Calculated properties

Compound  Symmetry  System  Theory  Remark  Surface energy [J/m²]
TbFe2GeN  Cmcm  (102) surface  DFT (r2SCAN)  -  1.41
(130) Zr3ZnN surface  No. 63  -  DFT-PBEsol  -  1.89
(10-14) SrPbS2 surface  No. 166  -  DFT (r2SCAN)  -  0.34
(201) Ra3La4O9 surface  No. 9  -  DFT (r2SCAN)  -  0.73
(11-1) Na2Mn(SO4)2 surface  No. 15  -  r2SCAN+U+rVV10  -  0.54
(100) AgCuSnTe3 surface  No. 11  -  r2SCAN+rVV10  perhaps lowered by a distortion  0.43
(110) Sc5SbTe4 surface  No. 87  -  DFT (r2SCAN)  -  0.54
La8CrV7O32  P1  (100) surface  DFT (r2SCAN)  -  0.58
TbTi2Ga4  I4/mmm  (110) surface  DFT (r2SCAN)  -  1.51
PmIrSi2  Cmcm  (131) surface  DFT (r2SCAN)  -  1.47
Ba2Cu2S3  C2/m  (001) surface  DFT (r2SCAN)  -  0.37
(110) Bi3Ta12SbO36 surface  No. 8  -  DFT (r2SCAN)  -  1.03